Computed values

r2SCAN gives Ti2CSb in R-3m a width of the photon-energy range with hyperbolic dispersion of 0.00 eV and a mean interband ε″ (800–2500 nm) of 29.
r2SCAN gives CuAu<sub>2</sub>Zn<sub>6</sub> in Immm a width of the photon-energy range with hyperbolic dispersion of 0.00 eV and a mean interband ε″ (800–2500 nm) of 35.
r2SCAN gives LaPtGe in P-6m2 a width of the photon-energy range with hyperbolic dispersion of 0.00 eV and a mean interband ε″ (800–2500 nm) of 28.
r2SCAN predicts that Na<sub>4</sub>HgTl<sub>3</sub> in P-4m2 has a width of the photon-energy range with hyperbolic dispersion of 0.00 eV and a mean interband ε″ (800–2500 nm) of 32.
r2SCAN gives BaAg<sub>2</sub>Ga<sub>6</sub> in Immm a width of the photon-energy range with hyperbolic dispersion of 0.00 eV and a mean interband ε″ (800–2500 nm) of 26.
r2SCAN+rVV10 gives Rh<sub>2</sub>SbTe<sub>2</sub> in P6<sub>3</sub>/mmc a width of the photon-energy range with hyperbolic dispersion of 0.00 eV and a mean interband ε″ (800–2500 nm) of 36.
r2SCAN gives AuZr<sub>4</sub>N<sub>3</sub> in P6<sub>3</sub>/mmc a width of the photon-energy range with hyperbolic dispersion of 0.00 eV and a mean interband ε″ (800–2500 nm) of 53.
r2SCAN+rVV10 gives CsAgPb<sub>2</sub>Cl<sub>7</sub> in I-4m2 a width of the photon-energy range with hyperbolic dispersion of 0.51 eV and a mean interband ε″ (800–2500 nm) of 0.65.